Q: What does GGA-PBEsol give for Ti3Ag4 intermetallic (space group #139) (remark: without LO-TO splitting)?
A: The top zone-centre optical mode is 289 cm⁻¹.

Q: What does r²SCAN give for Ag2CuIn intermetallic (space group #139) (remark: without LO-TO splitting)?
A: The top zone-centre optical mode is 164 cm⁻¹.